First-principles data

* Mn3PdO8 (R-3m): r²SCAN+U+rVV10 monolayer total magnetic moment 9 μB per formula unit, geometric thickness of one layer (without vdW radii) 1.94 angstrom, layer strain upon isolation from the bulk -0.3 %, repeat distance per layer in the bulk 4.39 angstrom, shortest interatomic distance between layers 2.95 angstrom
* monoclinic FeVCl<sub>6</sub> (C2/c, monoclinic): r²SCAN+U+rVV10 monolayer total magnetic moment 3 μB per formula unit, geometric thickness of one layer (without vdW radii) 2.76 angstrom, repeat distance per layer in the bulk 5.80 angstrom, shortest interatomic distance between layers 3.63 angstrom
* GdYCBr2 (P3m1): r²SCAN+rVV10 monolayer total magnetic moment 7 μB per formula unit, geometric thickness of one layer (without vdW radii) 6.55 angstrom, layer strain upon isolation from the bulk 0.0 %, repeat distance per layer in the bulk 9.76 angstrom, shortest interatomic distance between layers 3.88 angstrom
* Ni2CrSe6 (C2/m): r²SCAN+rVV10 monolayer total magnetic moment 2.71 μB per formula unit, geometric thickness of one layer (without vdW radii) 2.93 angstrom, repeat distance per layer in the bulk 5.64 angstrom, shortest interatomic distance between layers 3.46 angstrom
* AgV2F12 (P-1): r²SCAN+rVV10 monolayer total magnetic moment 1 μB per formula unit, geometric thickness of one layer (without vdW radii) 7.38 angstrom, repeat distance per layer in the bulk 8.30 angstrom, shortest interatomic distance between layers 2.79 angstrom
* CoCrCl6 (C2): r²SCAN+U+rVV10 monolayer total magnetic moment 3 μB per formula unit, geometric thickness of one layer (without vdW radii) 2.62 angstrom, layer strain upon isolation from the bulk 0.0 %, repeat distance per layer in the bulk 5.72 angstrom, shortest interatomic distance between layers 3.60 angstrom
* Eu(NO3)3 (P21/c): r²SCAN+rVV10 monolayer total magnetic moment 6 μB per formula unit, geometric thickness of one layer (without vdW radii) 9.52 angstrom, layer strain upon isolation from the bulk 0.0 %, repeat distance per layer in the bulk 10.91 angstrom, shortest interatomic distance between layers 2.92 angstrom
* FeCrTe4 (P2/m): r²SCAN+rVV10 monolayer total magnetic moment 4.9 μB per formula unit, geometric thickness of one layer (without vdW radii) 3.22 angstrom, repeat distance per layer in the bulk 5.87 angstrom, shortest interatomic distance between layers 3.67 angstrom
* trigonal Co<sub>2</sub>SeS<sub>3</sub> (P-3m1, trigonal): r²SCAN+rVV10 monolayer total magnetic moment 0.38 μB per formula unit, geometric thickness of one layer (without vdW radii) 2.93 angstrom, repeat distance per layer in the bulk 4.90 angstrom, shortest interatomic distance between layers 3.07 angstrom
* MnPt3Te8 (R-3m): r²SCAN+rVV10 monolayer total magnetic moment 3 μB per formula unit, geometric thickness of one layer (without vdW radii) 2.89 angstrom, layer strain upon isolation from the bulk -0.5 %, repeat distance per layer in the bulk 6.04 angstrom, shortest interatomic distance between layers 3.87 angstrom
* monoclinic PdVSe<sub>4</sub> (Cm, monoclinic): r²SCAN+rVV10 monolayer total magnetic moment 1 μB per formula unit, geometric thickness of one layer (without vdW radii) 3.31 angstrom, repeat distance per layer in the bulk 6.04 angstrom, shortest interatomic distance between layers 3.52 angstrom
* AgMnTe2 (Ibam): r²SCAN+rVV10 monolayer total magnetic moment 4 μB per formula unit, geometric thickness of one layer (without vdW radii) 3.56 angstrom, repeat distance per layer in the bulk 5.99 angstrom, shortest interatomic distance between layers 3.92 angstrom
* Zn2InF8 (P-1): r²SCAN+rVV10 monolayer total magnetic moment 1 μB per formula unit, geometric thickness of one layer (without vdW radii) 4.32 angstrom, repeat distance per layer in the bulk 4.33 angstrom, shortest interatomic distance between layers 2.73 angstrom
* tetragonal Ni<sub>2</sub>WSe<sub>4</sub> (I-42m, tetragonal): r²SCAN+rVV10 monolayer total magnetic moment 2 μB per formula unit, geometric thickness of one layer (without vdW radii) 2.67 angstrom, layer strain upon isolation from the bulk 0.0 %, repeat distance per layer in the bulk 5.28 angstrom, shortest interatomic distance between layers 3.79 angstrom
* triclinic Cr<sub>3</sub>VTe<sub>8</sub> (P-1, triclinic): r²SCAN+rVV10 monolayer total magnetic moment 8.77 μB per formula unit, geometric thickness of one layer (without vdW radii) 3.61 angstrom, repeat distance per layer in the bulk 6.55 angstrom, shortest interatomic distance between layers 3.88 angstrom
* NiVSe4 (P2/m): r²SCAN+rVV10 monolayer total magnetic moment 1.34 μB per formula unit, geometric thickness of one layer (without vdW radii) 2.93 angstrom, repeat distance per layer in the bulk 5.93 angstrom, shortest interatomic distance between layers 3.62 angstrom
* Cr2Se2IBr (Pmm2): r²SCAN+rVV10 monolayer total magnetic moment 6 μB per formula unit, geometric thickness of one layer (without vdW radii) 5.86 angstrom, repeat distance per layer in the bulk 8.26 angstrom, shortest interatomic distance between layers 3.96 angstrom
* CrHfSe4 (C2/m): r²SCAN+rVV10 monolayer total magnetic moment 2.42 μB per formula unit, geometric thickness of one layer (without vdW radii) 3.20 angstrom, repeat distance per layer in the bulk 6.21 angstrom, shortest interatomic distance between layers 3.74 angstrom
* monoclinic V<sub>2</sub>SeS<sub>3</sub> (Pm, monoclinic): r²SCAN+rVV10 monolayer total magnetic moment 2.04 μB per formula unit, geometric thickness of one layer (without vdW radii) 3.02 angstrom, repeat distance per layer in the bulk 5.82 angstrom, shortest interatomic distance between layers 3.44 angstrom
* MnVTe4 (P2/m): r²SCAN+rVV10 monolayer total magnetic moment 4.47 μB per formula unit, geometric thickness of one layer (without vdW radii) 3.29 angstrom, repeat distance per layer in the bulk 6.51 angstrom, shortest interatomic distance between layers 3.92 angstrom
* C20H20MnN2O8 (P-1): r²SCAN+rVV10 monolayer total magnetic moment 5 μB per formula unit, geometric thickness of one layer (without vdW radii) 5.37 angstrom, repeat distance per layer in the bulk 4.22 angstrom, shortest interatomic distance between layers 1.87 angstrom
* monoclinic PtVTe<sub>4</sub> (C2/m, monoclinic): r²SCAN+rVV10 monolayer total magnetic moment 1.65 μB per formula unit, geometric thickness of one layer (without vdW radii) 3.25 angstrom, repeat distance per layer in the bulk 6.31 angstrom, shortest interatomic distance between layers 3.88 angstrom
* PuPS4 (P-1): r²SCAN+rVV10 monolayer total magnetic moment 5 μB per formula unit, geometric thickness of one layer (without vdW radii) 5.33 angstrom, repeat distance per layer in the bulk 6.84 angstrom, shortest interatomic distance between layers 3.57 angstrom
* tetragonal Cu<sub>2</sub>TaSe<sub>4</sub> (P-42m, tetragonal): r²SCAN+rVV10 monolayer total magnetic moment 1 μB per formula unit, geometric thickness of one layer (without vdW radii) 2.67 angstrom, layer strain upon isolation from the bulk -0.3 %, repeat distance per layer in the bulk 5.18 angstrom, shortest interatomic distance between layers 3.80 angstrom